DFT results

Q: What does r2SCAN give for CdPb5Se3Te3 (P3m1)?
A: The volume per atom is 30.9 Å³/atom.

Q: What does PBEsol give for Ni7PtCoFe3 (Pmm2)?
A: The volume per atom is 11.1 Å³/atom.

Q: What does rev-vdW-DF2 give for Ga2Al2In2Te5Se (Cm) (+1.5% uniaxial strain along [010])?
A: The volume per atom is 31.8 Å³/atom.

Task: estimate the r2SCAN result for Al9Rh5Cu (R3) (at 3 GPa).
Answer: volume per atom 14.9 Å³/atom

Task: estimate the MACE-MPA-0 (machine-learned potential) result for InAgTeSe (P1) (P1 order with 58% unlike pairs).
Answer: volume per atom 32.1 Å³/atom

Q: What does PET-MAD-S 1.6 (machine-learned potential) give for SnSrAg2Se4 (I-42m)?
A: The volume per atom is 27.0 Å³/atom.

Task: estimate the HSE06 result for Bi2AuPd (P-3m1) (at 2 GPa).
Answer: volume per atom 23.5 Å³/atom

Task: estimate the vdW-DF2 result for MgAg2Cl2Br2 (Cmmm).
Answer: volume per atom 27.3 Å³/atom

Q: What does PBEsol give for Al4Ni5W (P4/mmm) (+1.5% biaxial strain in the (001) plane)?
A: The volume per atom is 12.1 Å³/atom.

Task: estimate the PET-OMat-S (machine-learned potential) result for Au2Cu2Ni5 (Immm) (-1% biaxial strain in the (001) plane).
Answer: volume per atom 12.5 Å³/atom

Task: estimate the Stillinger-Weber (force field) result for Hg3SeTe2 (I-4m2).
Answer: volume per atom 31.8 Å³/atom

Q: What does r2SCAN give for CrHfCN (P3m1) (remark: not the ground state)?
A: The volume per atom is 10.7 Å³/atom.